Computed values

| compound | symmetry | functional | formation energy from the elements [eV atom⁻¹] |
|---|---|---|---|
| NH4PF4 | C2/m | r2SCAN+D4 | -1.56 |
| CoFe2Se4 | Pban | r²SCAN | -0.34 |
| FeV3O8 | Cm | r2SCAN+U | -2.25 |
| LiH5TeO6 | P1 | r²SCAN | -1.20 |
| LaAuCd | P-62m | r²SCAN | -0.74 |
| Na2NiAs2 | Cmcm | r²SCAN | -0.46 |
| Li4LaMg4Al4 | I4/mmm | GGA-PBE | -0.15 |
| C2HO2NS2 | P2_1/c | rev-vdW-DF2 | -0.49 |